Interstitial O next to interstitial O in 4H-SiC in P63mc (4H polytype, charge -1, spin 1/2, about C1 symmetry, nucleus: Si with 1 O at 1.81 Å and 4 C at 1.90 to 2.00 Å, 2.0 Å from the atom with the most spin) was studied in HSE06 hybrid DFT (remark: this charge is never the stable one), where its N↑ − N↓ in the atom's Voronoi cell equals 0.013 electrons, its integrated s spin density inside the atomic PAW sphere equals -0.001 electrons, its N_p↑ − N_p↓ in the atom's PAW sphere equals 0.003 electrons and its d-projected spin magnetization within the atom's PAW sphere equals 0.007 electrons. the reaction Sc(N(CH3)2)3* → Sc(CH3NCH2)(N(CH3)2)2* + H* on Al/Sc-terminated Al3Sc(111) was studied in rev-vdW-DF2 (remark: this method puts whole depositions too far uphill), where its reaction energy with each species adsorbed separately equals -0.02 eV. The Te_Si–Au_Si center in Si (net spin moment: 1 μB for charge 0, 0 μB for charge -1) was studied in DD-r²SCAN + one-dimensional multiphonon theory with HSE06 coupling (remark: the carrier changes its orbital on the way; from an extrapolated curve; such values missed their lab check badly, and real capture can be far faster), where its electron capture cross-section σ_n at 300 K via direct multiphonon emission, defect charge q = 0 before capture equals 1.4e-15 cm². a free-standing wurtzite (P6_3mc) AlN(0001) slab with 2 cation layers (bare, faces named by its polarization as cut) was studied in r²SCAN+rVV10 (remark: not checked against measurements; the film left that phase as it relaxed, and what it became depends on the search), where its excess stress per surface in the direction of the 3.10 Å cell edge (positive values tensile) equals -4.37 N/m, its half the slab's total excess 2D stress perpendicular to the 3.10 Å lattice vector (tensile positive) equals -4.38 N/m and its magnitude of the excess stress σ_xy per face (x along the 3.10 Å cell edge) equals 0.00 N/m. O at the S site of monolayer PdS2 in the pentagonal phase (free-standing) was studied in rev-vdW-DF2, where its stable charge state at midgap Fermi level equals 0.00 e. Within transition-state theory on rev-vdW-DF2//r²SCAN+rVV10, the reaction O-H* + MoO2(acac)2 → O-MoO2(acac)* + Hacac (MoO2(acac)2 = bis(acetylacetonato)dioxomolybdenum) on β-Si3N4(0001) with 6.0 OH and 6.0 NH per nm² (1.50 nm² cell, gas at 10 Pa) (remark: this method missed its lab check on sticking probabilities; the slab has a lower form) is found to have an Arrhenius E_a of the reaction from the adsorbed state at 250 °C of 0.70 eV, a lg(k/s⁻¹) for the reaction starting from the adsorbed state, 250 °C of 5.8, a log k_b (base 10, backward reaction, s⁻¹) at 250 °C of 9.0 and a log10 of the reactive sticking probability at 250 °C of -3.0. Within PBEsol (partly with r²SCAN force constants) + T-matrix and Boltzmann transport, Sb_Zr in monoclinic ZrO2 (+1 charge state, 1 × 10²⁰ defects per cm³, excluding scattering by free carriers, isotropic average) (remark: the same calculation in r2SCAN missed its lab check on dopants that give free carriers; the defect's scattering is probably a little low; the host's anharmonic force constants fit less well than usual) is found to have a phonon thermal conductivity at 300 K with defect-induced force-constant changes but no mass difference of 9.04 W/m-K. Within transition-state theory on optB88-vdW//r²SCAN+rVV10, HfCl4 adsorbed on a full inhibitor layer of aniline (bound by aniline → C6H6N* + ½ H2; 2.6 per nm²), less one molecule per cell, on bare Mo(110) slab (A = 1.54 nm², P = 10 Pa) (remark: not checked against measurements; with estimated vibrations) is found to have a log₁₀ of the equilibrium fractional surface coverage of the undissociated molecule at 250 °C, reactions excluded of 0.0. B on Ga's site next to a vacancy of Ga in wurtzite GaN in P63mc (net spin 1 μB at charge +2 and 0 μB at charge +1, in a metastable form at charge +1) was studied in HSE06 hybrid DFT (remark: the same atoms are lower as another defect; the spin is unsure; may be a broken-symmetry spin state), where its generalized coordinate change ΔQ, charge states +2/+1 equals 1.99 amu^½ Å and its largest atomic displacement between the +2 and +1 charge states equals 0.21 angstrom. An O atom (bonded to 2 Hf at 1.99 to 2.54 Å and 1 Zr at 2.04 Å; 2.7 Å from the defect's centre; 3.1 Å into the orthorhombic Hf0.5Zr0.5O2 from the interface) at an O vacancy (charge -2; 5.7 Å into the orthorhombic Hf0.5Zr0.5O2 from the interface) in a stack of orthorhombic Hf0.5Zr0.5O2(100) film on an amorphous SiO2 substrate was studied in r²SCAN ΔSCF on HSE06 geometries (remark: atoms' shifts narrowly missed their lab check; one small model of the interface; the alloy is an ordered stand-in), where its O 1s binding energy shift with respect to the same atom without the defect equals -0.30 eV. Within HSE06 hybrid DFT, Mg on Al's site next to a vacancy of O in α-Al2O3 in R-3c (in its lowest form at each charge) (remark: not checked against measurements) is found to have a ΔE^f (q = -1, E_F = E_v, hydrostatic, ΔV/V_0 = -1.5%) of 69 meV, a ΔE^f (q = -1, E_F = E_v, hydrostatic, ΔV/V_0 = +1.5%) of -77 meV, an E_form(ε_biax = -2%) − E_form(ε_biax = 0), (001) plane, q = -1, E_F = E_V of 82 meV, an E_form(ε_biax = +2%) − E_form(ε_biax = 0), (001) plane, q = -1, E_F = E_V of -354 meV, a strain-induced shift in formation energy for the lowest-energy defect orientation, uniaxial stress along [100], -1% strain, q = -1, E_F = E_VBM of 8 meV and a strain-induced shift in formation energy for the lowest-energy defect orientation, uniaxial stress along [100], +1% strain, q = -1, E_F = E_VBM of -71 meV. a single Cl-for-O substitution in an amorphous oxide with cation composition In:Ga:Zn = 3:2:1 (site mean) was studied in DD-PBE0 (remark: a learned potential made the glass; not checked against measurements), where its O vacancy filling energy relative to ½Cl2 (q = 0 empty, q = +1 filled, E_F at the CBM, negative if exothermic) equals -1.57 eV and its O vacancy filling energy relative to ½Cl2 (q = +2 empty, q = +1 filled, E_F at the CBM, negative if exothermic) equals -2.15 eV. gaseous RuH3⁺ (triplet, rearranged, cation of: ruthenium trihydride) was studied in ωB97M-V//ωB97X-D3(BJ) (remark: the singlet is spin-contaminated, so the true gap is probably about twice this), where its relative electronic energy of the singlet (triplet = 0) equals 0.28 eV. Within r²SCAN+rVV10, the reaction Hf(NEtMe)4 → Hf(NEtMe)3* + NEtMe* (Hf(NEtMe)4 = tetrakis(ethylmethylamido)hafnium) at a full inhibitor layer of acetylacetone (enol) (bound by Hacac → C5H7O2* + ½ H2; 2.7 per nm²), less one molecule per cell, on bare Cu(111) slab (slab cell with a surface area of 1.48 nm²) (remark: not checked against measurements; the inhibitors move aside, over an unknown barrier) is found to have a reaction energy before product desorption, relative to the separated reactants of 0.01 eV. Within RPBE, auricupride (Cu3Au) (remark: not checked against measurements) is found to have an areal ballistic conductance for transport normal to the (001) plane of 0.773 ×10¹⁵ S/m², an areal ballistic conductance for transport normal to the (110) plane of 0.825 ×10¹⁵ S/m², an areal ballistic conductance for transport normal to the (111) plane of 0.819 ×10¹⁵ S/m² and a mean ballistic G/A, averaged over all planes of 0.804 ×10¹⁵ S/m². Within HSE06 (partly with r²SCAN force constants) + T-matrix and Boltzmann transport, Sc_In in InAs (neutral charge state) (remark: the same calculation in r2SCAN missed its lab check) is found to have a phononic thermal conductivity at 300 K with 1 × 10¹⁷ defects per cubic centimeter of 27.2 W/m-K, a k_L (300 K, defect conc. 1e18 cm⁻³) of 27.0 W/m-K, a lattice heat conductivity for 1 × 10¹⁹ defects per cubic centimeter at 300 K of 25.1 W/m-K, a k_ph (300 K, defect conc. 1e20 cm⁻³) of 17.0 W/m-K and a lattice part of the thermal conductivity at 300 K with 1 × 10²¹ defects per cm³ of 7.45 W/m-K. Within r2SCAN meta-GGA, an O atom (neighbours Zn at 1.99 Å (which has 4 O), Zn at 2.04 Å (5 O), Zn at 2.05 Å (5 O), In at 2.14 Å (5 O); 3.56 Å from the defect) at an O vacancy (charge 0; the missing O was bonded to 2 In and 2 Zn; nearest metals In at 1.7 Å, Zn at 2.3 Å, In at 2.5 Å, Zn at 2.6 Å and Zn at 3.1 Å) in In-Zn-O in the amorphous phase (In:Zn at. ratio 1:3) (remark: such values missed their lab check; a learned potential made the glass; it may ionize in a larger cell; includes a lasting rearrangement of the glass) is found to have a ¹⁷O NMR quadrupolar coupling parameter C_Q of 1.91 MHz and an asymmetry η_Q of the quadrupole coupling tensor of 0.54. Within PBE0-D3(BJ), the gas-phase reaction Si(NMe2)3(NiPr2) → Si(NHiPr)(NMe2)3 + propene is found to have an imaginary frequency of the transition state (absolute value) of 855 cm^-1, a TS C-H bond distance (cleaving bond) of 1.729 angstrom, a TS N-C bond distance (cleaving bond) of 1.585 angstrom and a r‡(N···H), forming of 1.129 angstrom. A surface Ru atom (bonded to 6 Al and 4 Ru, and to C of the adsorbate; 0.1 Å above the adsorbate-free surface's top heavy atom) beside intact adsorbed CF3 on bare RuAl(110) (coverage 1.00 per nm²) was studied in r²SCAN on r²SCAN+rVV10 geometries (remark: at best metastable, as a reacted form is lower), where its ground-state Bader charge of Ru equals -1.35 e and its final-state partial charge on Ru from Bader analysis, including the charge of the core hole equals -1.32 e. Within r²SCAN ΔSCF on r²SCAN+rVV10 geometries, a C atom (in C7H11NZr; bonded to 3 H and N; one of 2 alike) of the adsorbed product of the step O-Zr(C5H5)(NMe2)2* + H → O-Zr(C5H5)(NMe2)* + HNMe2 (earlier: ZrCp(NMe2)3 binds at O-H and loses NMe2 as HNMe2) on α-cristobalite SiO2(101) slab with single (Q3) silanols at a coverage of 4.9 nm⁻² (0.61 nm⁻² coverage) (remark: its lab check passed, but had no case like this; the product may have lower forms) is found to have a BE(C 1s) relative to E_vac of the surface prior to adsorption (single-line experimental calibration) of 290.42 eV. Zr_Ru in the outermost atomic layer of Ru(0001) was studied in rev-vdW-DF2 (remark: this method missed its lab check on pure metals), where its formation energy of substitutional Zr on the Ru site (referenced to the elemental solids) equals -1.61 eV and its ΔE_seg (this site minus the equivalent site at 4.2 Å depth) equals -1.37 eV. Within RPBE//rev-vdW-DF2, CH3CHCH2* → CH3CHCH* + H* on Al/Ni-terminated NiAl(110) is found to have a transition-state level on the energy profile, with the gas-phase reactant as zero of 1.29 eV. Within HSE06 on r²SCAN geometries, an In atom (bonded to 4 O; to 5 O without the defect; 2.19 Å from the defect) at an O vacancy (charge 0; the missing O was bonded to 1 In, 1 Ga and 2 Zn; nearest metals Ga at 1.6 Å, Zn at 1.8 Å, In at 2.2 Å, Zn at 2.6 Å and Ga at 3.5 Å) in low-density a-InGaZnO4 (ρ = 5.53 g/cm³) (remark: such values missed their lab check, which had only other elements; a learned potential made the glass) is found to have a ¹¹⁵In NQCC (C_Q) of -181 MHz. the gas-phase reaction Co(MeCp)(chd) → Co(chd) + MeCp (chd: 1,3-cyclohexadiene) was studied in PBE0-D3(BJ) (remark: not checked against measurements; a ground state's spin is unsure), where its bond-breaking enthalpy at 298 K equals 386.1 kJ mol⁻¹ and its entropy of reaction at 298 K and 1 bar equals 226 J/(mol K).